Simulation summary

Task: estimate the r²SCAN on r²SCAN+rVV10 geometries result for a C atom (bonded to H, 2 C and Ru; C-C 1.50 to 1.54 Å, C-Ru 2.15 Å; one of 2 alike) of intact adsorbed (benzene)(1,3-cyclohexadiene)ruthenium on bare Co(0001) (coverage 1.19 per nm²) (remark: partly dissociated, with a bond stretched by over 18%).
Answer: ground-state q_Bader(C) -0.12 e, Bader charge of C with the core hole (hole charge included) -1.01 e and core-hole-induced increase in the adsorbate's Bader electron count (overestimates CT) 0.78

Q: What does HSE06 on r²SCAN geometries give for a Zn atom (bonded to 4 O; 3.85 Å from the defect) at an O vacancy (charge +2; the missing O was bonded to 2 Ga and 1 Zn; nearest metals Zn at 1.9 Å, Ga at 2.5 Å, Ga at 2.8 Å, Ga at 2.8 Å and Ga at 3.2 Å) in amorphous Ga-Zn-O with Ga:Zn = 2:1 (remark: such values missed their lab check; a learned potential made the glass)?
A: The ⁶⁷Zn quadrupolar coupling constant C_Q is -23.8 MHz.

Q: What does LDA give for Cd-substituted wurtzite ZnS (8.33% cation-site substitution) (unstressed, disorder represented by a single Zn44Cd4S48 quasirandom cell) (remark: not checked against measurements)?
A: The low-frequency dielectric constant for E ⊥ c, clamped cell is 8.59, the static dielectric constant parallel to c at constant strain, ε_∥^S is 9.10, the basal-plane high-frequency permittivity ε_∞,11, 3 ∥ c is 6.11 and the high-frequency dielectric constant parallel to the c axis is 6.24.

Q: What does HISS give for V_O near the Al2O3/GaAs(001) interface (Ga-terminated GaAs) (4.7 Å into the amorphous Al2O3 from interface 2, the lower cation-terminated (001) face of GaAs against Al2O3, at a site bonded to 4 Al) (remark: one site in one model; a metastable level in HSE06; the same calculation in HSE06 missed its lab check)?
A: The thermodynamic charge transition level ε(+1/0) referenced to the GaAs valence band maximum is 1.25 eV.

Task: estimate the r²SCAN+rVV10//rev-vdW-DF2 result for the reaction NiH(tmeda)Cl* → Ni(tmeda)Cl* + H* on Ni(111) (tmeda: tetramethylethylenediamine) (remark: this method puts whole depositions too far uphill).
Answer: ΔE_r (each adsorbed species calculated separately) -0.01 eV

Task: estimate the harmonic transition-state theory on RPBE//rev-vdW-DF2 result for the elementary step Si3H8(ads) + F(ads) → SiH3SiH2SiH2(ads) + HF(ads) on tetragonal MoSi2(112) (Si termination) precovered with 14.5 F nm⁻² (in-plane cell area 1.24 nm²) (remark: the surface itself rearranges; the layer rearranges into a lower form than its reference; the layer has a lower arrangement that the search missed; the barrier may be far too high, as the path may not begin at the reactant's lowest pose; the layer rearranges into a higher form than its reference, and a lower one may exist; may include a further rebuilding of the surface).
Answer: 200 °C forward rate constant per site at unit coverages, log10(k/s⁻¹) -24.7, 300 °C forward rate constant per site at unit coverages, log10(k/s⁻¹) -18.3 and 400 °C forward rate constant per site at unit coverages, log10(k/s⁻¹) -13.8

Q: What does r²SCAN give for an O atom (bonded to 3 Ga; to 2 Ga without the defect; 2.98 Å from the defect) at an O vacancy (charge +2; the missing O was bonded to 3 Ga; nearest metals Ga at 2.1 Å, Ga at 2.6 Å, Ga at 2.7 Å, Ga at 2.9 Å and Ga at 3.8 Å) in amorphous Ga-Zn-O with Ga:Zn = 5:1 (remark: not checked against measurements; a learned potential made the glass; includes a lasting rearrangement of the glass; without the cell's charged background, about 0.2 eV higher per unit of positive charge; with the core hole its sign may differ)?
A: The initial-state contribution to the O 1s binding energy shift from the average over O atoms in the defect-free film is -0.12 eV and the ΔE_B(O 1s, initial state) with respect to the same site in the defect-free cell is 0.29 eV.

Task: estimate the r²SCAN result for the 13 O atoms (those within 4 Å of the defect) at an O vacancy (charge +2; the missing O was bonded to 1 In, 1 Ga and 1 Zn; nearest metals Zn at 2.4 Å, Ga at 2.8 Å, In at 2.9 Å, Ga at 3.1 Å and Ga at 3.2 Å) in amorphous phase of In-Ga-Zn-O with 1:2:1 cation stoichiometry (remark: not checked against measurements; a learned potential made the glass; without the cell's charged background, about 0.2 eV higher per unit of positive charge).
Answer: mean initial-state ΔE_B(O 1s) relative to the same atoms with no defect 0.24 eV